DFT results

With DFT (r2SCAN), we obtain for TiNb3CN3 [R3m] a density of states within about 0.2 eV of the Fermi level of 0.371 states/eV per atom.
Calculations on rhombohedral Co1 Pd1 Pt2 [R-3m, No. 166] with DFT (r2SCAN) yield a density of states within about 0.2 eV of the Fermi level of 0.870 states/eV per atom, a mean Fermi velocity of 4.609 10⁵ m/s, a spin polarisation near the Fermi level of -48.69 % and a largest spin moment on one atom of 2.167 μB.
With r2SCAN+SOC, we obtain for the (110) face of cubic Au1 Ca1 La1 Pd1 [F-43m, No. 216] (7.6 Å film) a density of states within about 0.2 eV of the Fermi level of 0.698 states/eV per atom.
Calculations on the (110) surface of Co4ZnGa3 [P4/mmm] (10.0 Å film) with DFT (PBEsol) yield a density of states within about 0.2 eV of the Fermi level of 0.900 states/eV per atom.
With HISS, we obtain for the (11-20) surface of Zr4InC2S [P-6m2] (5.0 Å film) a density of states within about 0.2 eV of the Fermi level of 0.496 states/eV per atom.
With r2SCAN+SOC, we obtain for the (110) surface of Pd5Au4Bi [P4/mmm] (9.5 Å film) a density of states within about 0.2 eV of the Fermi level of 0.524 states/eV per atom.
Calculations on Sc3CuAl2 [P4/mmm] with HISS yield a density of states within about 0.2 eV of the Fermi level of 0.446 states/eV per atom.
Calculations on the (11-20) surface of Sc4GaC2Sb [P-6m2] (5.0 Å film) with DFT (r2SCAN) yield a density of states within about 0.2 eV of the Fermi level of 0.312 states/eV per atom.
With DFT (PBEsol), we obtain for the (110) face of tetragonal La2 Ni1 Y1 [P4mm, No. 99] (9.8 Å film) (remark: doubtful) a density of states within about 0.2 eV of the Fermi level of 1.131 states/eV per atom.
With hybrid DFT (HSE06), we obtain for hexagonal Co1 Pt2 [P-62m, No. 189] (remark: doubtful: the run may have ended in a false, metastable or unconverged electronic or spin state) a density of states within about 0.2 eV of the Fermi level of 0.333 states/eV per atom, a spin polarisation near the Fermi level of -42.15 % and a largest spin moment on one atom of 2.482 μB.
Calculations on the (111) face of cubic Ca6 Ir1 Sr2 [Fm-3m, No. 225] (6.5 Å film) with hybrid DFT (HSE06) (remark: doubtful) yield a density of states within about 0.2 eV of the Fermi level of 0.678 states/eV per atom.
With r2SCAN+rVV10, we obtain for the (110) surface of Ti2TaFe [P4/mmm] (6.3 Å film) a density of states within about 0.2 eV of the Fermi level of 0.809 states/eV per atom.